HSEsol predicts that Ag$_2$CaSe$_2$ in P$\bar{3}$m1 has an effective mass of electrons of 0.14 m₀.

PBEsol predicts that HgCdMgTe$_3$ in Imm2 has an effective mass of electrons of 0.06 m₀.

r2SCAN+rVV10 gives NaInI$_4$ (sodium tetraiodoindate) in I$\bar{4}$ an effective mass of electrons of 0.69 m₀.

LDA gives Pb$_5$CdS$_2$Se$_4$ in P1 (remark: doubtful) an effective mass of electrons of 0.27 m₀.

r2SCAN gives ScSr$_2$SbO$_6$ in I4/m an effective mass of electrons of 0.60 m₀.

PBEsol+D3(BJ) gives BiSnF$_5$ in C2/c an effective mass of electrons of 0.51 m₀.

PBEsol gives Cd2ZnS2Te in Imm2 an effective mass of electrons of 0.09 m₀.

PBEsol gives ScZnAsSe in R3m an effective mass of electrons of 0.18 m₀.

r2SCAN predicts that Sr$_2$LiNa$_3$Se$_4$ in Cm has an effective mass of electrons of 0.25 m₀.

r2SCAN+rVV10 predicts that ZrKCs$_2$OBr$_5$ in I4mm (remark: doubtful) has an effective mass of electrons of 1.77 m₀.

MVS predicts that LuNbO$_4$ (lutetium orthoniobate) in Cmcm has an effective mass of electrons of 0.97 m₀.

r2SCAN+D3(BJ) predicts that CaLaAsTe in R3m has an effective mass of electrons of 0.36 m₀.

r2SCAN gives ZnAlPSe in R3m an effective mass of electrons of 0.36 m₀.

r2SCAN gives Ag$_2$SrSe$_2$ in P$\bar{3}$m1 an effective mass of electrons of 0.13 m₀.

PBEsol gives TaLuN$_2$O in Ima2 an effective mass of electrons of 0.51 m₀.

PBEsol predicts that Zn4STe3 in Cm has an effective mass of electrons of 0.11 m₀.

PBEsol+D3(BJ) gives Ge$_4$SF$_6$ in R3 an effective mass of electrons of 0.91 m₀.

WC predicts that CdCs$_2$GeCl$_6$ in Fm$\bar{3}$m has an effective mass of electrons of 0.30 m₀.

r2SCAN+D3(BJ) gives Sc$_2$MgGeN$_4$ in I$\bar{4}$2m an effective mass of electrons of 0.47 m₀.

BEEF-vdW gives K2CdSiSe4 in I-42m an effective mass of electrons of 0.26 m₀.

PBEsol predicts that Hg$_2$Be$_2$Se$_3$S in Pm has an effective mass of electrons of 0.12 m₀.

AM05 gives BiTaBaO$_6$ in P312 an effective mass of electrons of 0.48 m₀.

PBEsol gives Al$_4$GaN$_5$ in I$\bar{4}$ (remark: doubtful) an effective mass of electrons of 0.37 m₀.

r2SCAN+D4 predicts that Te$_2$P$_2$S in R$\bar{3}$m has an effective mass of electrons of 0.10 m₀.